DFT results

## MFM capacitor at V = 0 (film: Pca21 Hf0.5Zr0.5O2 (001), both electrodes: TiN (111) with N termination), 10 cation layers, ordered alloy, rock-salt TiN pseudomorphic to the film, abrupt, single domain, P = 0 for cubic fluorite, layers numbered from the interface the polarization points away from
r²SCAN+rVV10 results
remark: not checked against measurements; an electrode reconstructed
out-of-plane polar cation–anion displacement in cation layer 2: 0.34 angstrom
out-of-plane polar cation–anion displacement in cation layer 3: 0.34 angstrom
out-of-plane polar cation–anion displacement in cation layer 4: 0.35 angstrom
out-of-plane polar cation–anion displacement in cation layer 5: 0.35 angstrom
out-of-plane polar cation–anion displacement in cation layer 6: 0.35 angstrom
out-of-plane polar cation–anion displacement in cation layer 7: 0.35 angstrom

## short-circuited W(110)/Pca2_1-ZrO2(001)/W(110) heterostructure, 8 cation planes thick, bcc W strained to fit the film, abrupt single-domain model, polarization counted from cubic fluorite, with 1/2 N added for each outermost cation at its top interface, polarized away from the top interface, planes counted from the interface that the polarization points away from
r²SCAN+rVV10 results
remark: not checked against measurements
out-of-plane polar cation–anion displacement in cation layer 2: 0.29 angstrom
out-of-plane polar cation–anion displacement in cation layer 3: 0.30 angstrom
out-of-plane polar cation–anion displacement in cation layer 4: 0.31 angstrom
out-of-plane polar cation–anion displacement in cation layer 5: 0.31 angstrom
out-of-plane polar cation–anion displacement in cation layer 6: 0.32 angstrom
out-of-plane polar cation–anion displacement in cation layer 7: 0.32 angstrom

## MFM capacitor at V = 0 (film: Pca21 HfO2 (001), both electrodes: ZrB2 (0001) with Zr termination), ferroelectric thickness 8 cation layers, mismatch strain applied to AlB2-type ZrB2, abrupt junctions, one domain, P referred to centrosymmetric cubic fluorite, layer 1 next to the electrode that P points away from
r²SCAN+rVV10 results
remark: not checked against measurements
out-of-plane polar cation–anion displacement in cation layer 2: 0.25 angstrom
out-of-plane polar cation–anion displacement in cation layer 3: 0.26 angstrom
out-of-plane polar cation–anion displacement in cation layer 4: 0.27 angstrom
out-of-plane polar cation–anion displacement in cation layer 5: 0.27 angstrom
out-of-plane polar cation–anion displacement in cation layer 6: 0.26 angstrom
out-of-plane polar cation–anion displacement in cation layer 7: 0.18 angstrom